Computed values

When a stack of 7 MoSe₂ monolayers arranged as AbA BcB CaC AbA BcB CaC AbA (stacking notation starts at the bottom, capitals mark anions) is calculated with DFT (LDA) (remark: not checked against measurements), the V_2 − V_1 (mean electrostatic potential at each layer's atoms, layers numbered from the bottom) is -53.7 mV, the V_3 − V_2 (mean electrostatic potential at each layer's atoms, layers numbered from the bottom) is -69.2 mV, the V_4 − V_3 (mean electrostatic potential at each layer's atoms, layers numbered from the bottom) is -69.2 mV, the V_5 − V_4 (mean electrostatic potential at each layer's atoms, layers numbered from the bottom) is -69.3 mV, the V_6 − V_5 (mean electrostatic potential at each layer's atoms, layers numbered from the bottom) is -69.3 mV and the V_7 − V_6 (mean electrostatic potential at each layer's atoms, layers numbered from the bottom) is -81.5 mV. When the I_2 stacking fault on (0001) in gallium(III) nitride in P6₃mc, no. 186 (stretched by 3% perpendicular to the plane, with the work term for that constant stress included, periodic images 48 Å apart) is calculated with TASK on r2SCAN geometries (remark: not checked against measurements), the computed band-gap shrinkage is 0.054 eV, the valence band maximum relative to that of the perfect crystal is 0.026 eV and the conduction band minimum relative to that of the pristine bulk is -0.029 eV. We ran optB88-vdW//rev-vdW-DF2 on TiBr₄ on Si-terminated C54 TiSi₂(111) with a preadsorbed bromine density of 8.8 × 10¹⁴ atoms/cm² (supercell area of 1.36 nm²) (remark: the same calculation in rev-vdW-DF2 missed its lab check on clean surfaces; the surface itself rearranges; it may split as it lands; an adsorbed state may be short-lived; the layer has a lower arrangement that the search missed; the search may have missed a lower arrangement of the layer; may include a further rebuilding of the surface; the layer is metastable; it binds differently on the clean surface) and found that its change in E_ads with respect to the pristine surface (positive = less strongly bound) is 0.34 eV. We ran PBEsol on HSE06 geometries on a substitutional fluorine impurity (F_C) in cubic diamond (carbon) (charge q = -1, electron spin 1, symmetry ≈ C_3v) (remark: such values missed their lab check; not corrected for spin contamination) and found that its D_SS is 2708 MHz and its magnitude of the zero-field splitting parameter E (spin-spin contribution only) is 0.00 MHz. When an O atom (neighbours Ga at 1.85 Å (which has 4 O), Ga at 1.86 Å (3 O), In at 2.14 Å (5 O); 3.01 Å from the defect) at an O vacancy (charge +1; the missing O was bonded to 1 In and 2 Ga; nearest metals Ga at 2.1 Å, Ga at 2.5 Å, In at 2.6 Å, In at 3.3 Å and Ga at 3.3 Å) in amorphous InGaO_x (In/Ga = 2/1) is calculated with DFT-r2SCAN (remark: not checked against measurements; a learned potential made the glass; it may ionize in a larger cell; this form is never the stable one in HSE06), the Fermi contact coupling A_iso of ¹⁷O is -71.4 MHz, the principal ¹⁷O hyperfine coupling constant of smallest magnitude is -65.5 MHz, the intermediate-magnitude ¹⁷O A-tensor principal component is -65.9 MHz and the principal value of A(¹⁷O) with the largest magnitude is -82.8 MHz. When the reaction BuPO3H2 → O2P(OH)Bu* + H* (by O-H scission; BuPO3H2 = butylphosphonic acid) on hydroxylated monoclinic ZrO₂(1̄11) facet bearing 4.5 bridging OH groups per square nanometer (surface cell area 1.33 nm²) is calculated with r2SCAN+rVV10 (remark: this method missed its lab check on barriers; a lower path may exist; includes a rearrangement of the surface), the barrier height measured from the adsorbed state is 0.01 eV. When gaseous HfF4 (name: hafnium tetrafluoride) is calculated with ωB97M-V//ωB97X-D3(BJ) (remark: not checked against measurements; unsure, as CCSD(T) disagrees), the vertical ionization potential is 15.04 eV. When a hydrogen interstitial defect (Hᵢ) in ferroelectric orthorhombic hafnium dioxide (charge 0, spin 1/2, about C1 symmetry, nucleus: Hf with 7 O at 2.05 to 2.22 Å, 4.6 Å from the atom with the most spin) is calculated with PBEsol on HSE06 geometries (remark: this charge is never the stable one; the electron may be partly the host's own), the net unpaired spin inside the atomic Voronoi polyhedron is 0.018 electrons. When the etch step (*Ge)2(*SiF)GeF + F2(g) → (*Ge)(*SiF)GeF2 + *GeF (F2 breaking the Ge-Ge back bond) on (100)-(2×1) Si₀.₅Ge₀.₅ with one F on each dimer atom (1.22 nm² supercell) is calculated with RPBE//r2SCAN+rVV10 (remark: not checked against measurements; one random arrangement of the alloy), the E_ads of the reactant prior to reaction (more negative = stronger binding) is 0.24 eV and the reaction energy relative to the separated reactants is -4.94 eV. We ran scalar-relativistic r2SCAN on a free pair of neutral niobium and technetium atoms (most stable electronic state found) and found that its E(next) − E(lowest) for the electron configurations found at R = 1.3 Å is 0.57 eV, its E(next) − E(lowest) for the electron configurations found at R = 1.4 Å is 0.59 eV, its E(next) − E(lowest) for the electron configurations found at R = 1.5 Å is 0.66 eV and its E(next) − E(lowest) for the electron configurations found at R = 1.6 Å is 0.79 eV. When the decomposition of surface-bound CH₃C(C)C(CH₃)CHO to surface-bound CH₃C(C)C(CH₃)CO and hydrogen adatom on Ru(101̄5) is calculated with rev-vdW-DF2 (remark: not checked against measurements), the reaction energy relative to isolated adsorbed species, without coadsorbate interactions is -0.44 eV. When a Ga atom (bonded to 4 O at 1.83 to 1.89 Å) in low-density amorphous structure of InGaZnO₄ at 4.75 grams per cubic centimetre (melt-quench model no. 2, without defects) is calculated with LAK on r2SCAN geometries (remark: such values missed their lab check; a learned potential made the glass; the sign means little, as η is near 1), the ⁷¹Ga QCC (C_Q) is 15.7 MHz.